First-principles data

crystal & space group & case & functional & remark & result \\
\hline
Ca$_{3}$MnN$_{3}$ & Cmcm & - & r2SCAN and HSE06 & - & electronic permittivity 6.32; ionic permittivity 12.4; refractive index 2.51; birefringence 0.271; reflectance below the gap 0.186; electronic polarisability 16.2 Å³ per formula unit \\
α-B$_{2}$O$_{3}$ & - & - & r²SCAN & - & elastic constant (C11) 171 GPa; elastic constant (C12) 45.6 GPa; elastic constant (C13) 10.8 GPa; elastic constant (C33) 57.1 GPa; elastic constant (C44) 47.1 GPa; elastic constant (C14) -13.7 GPa \\
Na$_{2}$B$_{2}$S$_{5}$ & Pnma & - & r²SCAN & - & mean on site force constant (Na) 22 N/m; mean on site force constant (B) 327 N/m; mean on site force constant (S) 194 N/m \\
IrAl$_{3}$ & P6$_{3}$/mmc & mobile holes (h⁺) & r2SCAN with spin–orbit coupling & The undoped crystal's own electrons and holes change the coefficient by 10 μV/K or more up to 10²¹ per cm³ at 300 K, up to 10²¹ at 600 K and up to 10²¹ at 900 K, and the second set's often at heavier doping and lower temperature too. Those values, of which some even have their sign reversed, hang on the overlap, and on giving electrons and holes the same relaxation time. HSE06 gives these bands no gap & Seebeck coefficient at 300 K (doping 1e+18 per cm³) -4 μV/K; Seebeck coefficient at 300 K (doping 1e+19 per cm³) -4 μV/K; Seebeck coefficient at 300 K (doping 1e+20 per cm³) -4 μV/K; Seebeck coefficient at 300 K (doping 1e+21 per cm³) -4 μV/K \\
SrAl$_{4}$Sb$_{2}$O$_{12}$ & I4/m & T = 600 K & r²SCAN & - & frequency below which heat is carried (50%) 83 cm-1; frequency below which heat is carried (90%) 357 cm-1 \\
ThRu2Si2 & I4/mmm & - & r²SCAN & - & rms displacement at 298 K (Th, c) 0.074 Å; rms displacement at 298 K (Th, perpendicular to c) 0.070 Å; rms displacement at 298 K (Ru, c) 0.068 Å; rms displacement at 298 K (Ru, perpendicular to c) 0.053 Å; rms displacement at 298 K (Si, c) 0.070 Å; rms displacement at 298 K (Si, perpendicular to c) 0.064 Å \\
Zn$_{3}$MnSe$_{4}$ & P-43m & - & r²SCAN & without LO-TO splitting & highest zone-center phonon 227 cm-1 \\
Sr$_{2}$VN$_{3}$ & Cmce & - & r²SCAN & without LO-TO splitting & highest zone-center phonon 972 cm-1 \\
MgNiO$_{2}$ & I4$_{1}$/amd & - & r2SCAN+U & - & isochoric specific heat at 298 K 0.666 J/(g K) \\
Ca$_{3}$As$_{2}$P & P-62m & T = 300 K & r2SCAN+rVV10 & - & lattice thermal conductivity within one 100 nm grain (a) 2.7 W/(m K); lattice thermal conductivity within one 100 nm grain (b) 2.7 W/(m K); lattice thermal conductivity within one 100 nm grain (c) 3.5 W/(m K) \\
Ag$_{2}$SnSeS$_{2}$ & Cmc2$_{1}$ & mobile holes (h⁺) & HSE06 with spin–orbit coupling & - & highest power factor over relaxation time (300 K) 13 ×10¹⁰ W/(m K² s); highest power factor over relaxation time (600 K) 32 ×10¹⁰ W/(m K² s); highest power factor over relaxation time (900 K) 47 ×10¹⁰ W/(m K² s) \\
Mg2Si2As3P & C2 & - & r²SCAN & signs depend on the cell's orientation & piezoelectric stress coefficient (e14) 0.14 C/m²; piezoelectric stress coefficient (e16) -0.15 C/m²; piezoelectric stress coefficient (e21) -0.08 C/m²; piezoelectric stress coefficient (e22) 0.00 C/m²; piezoelectric stress coefficient (e23) 0.11 C/m²; piezoelectric stress coefficient (e25) 0.05 C/m² \\
CaSnTeO6 & P312 & - & r²SCAN & - & powder d 0.34 pm/V; largest d with pump and harmonic polarised alike 0.49 pm/V; Miller ratio 0.026 pm/V \\
Cu$_{3}$PSe$_{3}$S & Cm & T = 300 K & r²SCAN & - & frequency below which heat is carried (50%) 30 cm-1; frequency below which heat is carried (90%) 60 cm-1 \\
Se2O5 & P21/c & electrons & HSE06 with spin–orbit coupling & - & Seebeck coefficient at 600 K (doping 1e+18 per cm³) -740 μV/K; Seebeck coefficient at 600 K (doping 1e+19 per cm³) -541 μV/K; Seebeck coefficient at 600 K (doping 1e+20 per cm³) -344 μV/K; Seebeck coefficient at 600 K (doping 1e+21 per cm³) -152 μV/K \\
SrSnSiO$_{5}$ & C2/c & T = 300 K & r²SCAN & - & frequency below which heat is carried in 100 nm grains (50%) 102 cm-1; frequency below which heat is carried in 100 nm grains (90%) 317 cm-1 \\
Cu$_{6}$InO$_{8}$ & Fm-3m & - & r²SCAN & without LO-TO splitting & highest zone-center phonon 591 cm-1 \\
SrLaZnRuO$_{6}$ & Pc & - & r2SCAN and HSE06 & signs depend on the cell's orientation & piezoelectric stress coefficient (e11) -0.19 C/m²; piezoelectric stress coefficient (e12) -0.05 C/m²; piezoelectric stress coefficient (e13) -0.07 C/m²; piezoelectric stress coefficient (e15) -0.15 C/m²; piezoelectric stress coefficient (e24) 0.12 C/m²; piezoelectric stress coefficient (e26) -0.14 C/m² \\
Ca$_{3}$LaP$_{3}$ & P2$_{1}$3 & - & r²SCAN & - & rms displacement along one axis at 298 K (Ca) 0.100 Å; rms displacement along one axis at 298 K (La) 0.089 Å; rms displacement along one axis at 298 K (P) 0.095 Å \\
HfNF & P2$_{1}$/c & T = 300 K & r²SCAN & - & frequency below which heat is carried in 100 nm grains (50%) 115 cm-1; frequency below which heat is carried in 100 nm grains (90%) 565 cm-1 \\
LaB$_{5}$O$_{9}$ & P2$_{1}$/c & - & r²SCAN & - & isochoric specific heat at 298 K 0.582 J/(g K) \\
SrVO(PO4) & C2/c & - & HSE & - & electronic permittivity 3.73; refractive index 1.93; birefringence 0.487; reflectance below the gap 0.101; electronic polarisability 11.1 Å³ per formula unit \\
K5Te3 & I4/m & holes & r2SCAN with spin–orbit coupling & The undoped crystal's own electrons and holes change the coefficient by 10 μV/K or more up to 10¹⁹ per cm³ at 300 K, up to 10²¹ at 600 K and up to 10²¹ at 900 K, and the second set's often at heavier doping and lower temperature too. Those values, of which some even have their sign reversed, hang on the gap, and on giving electrons and holes the same relaxation time. r2SCAN usually makes a gap too narrow. HSE06 gives these bands a gap of 0.75 eV; The holes are so heavy that they may hop rather than move in bands, which the calculation assumes & highest power factor over relaxation time (300 K) 4.6 ×10¹⁰ W/(m K² s); highest power factor over relaxation time (600 K) 4.0 ×10¹⁰ W/(m K² s); highest power factor over relaxation time (900 K) 0.0063 ×10¹⁰ W/(m K² s) \\
Ba3AsN & P63/mmc & electrons & r2SCAN with spin–orbit coupling & The undoped crystal's own electrons and holes change the coefficient by 10 μV/K or more up to 10¹⁸ per cm³ at 900 K, and the second set's often at heavier doping and lower temperature too. Those values hang on the gap, and on giving electrons and holes the same relaxation time. r2SCAN usually makes a gap too narrow. HSE06 gives these bands a gap of 1.40 eV & highest power factor over relaxation time (with a coefficient of at least 100 microvolt per K, 600 K) 18 ×10¹⁰ W/(m K² s) \\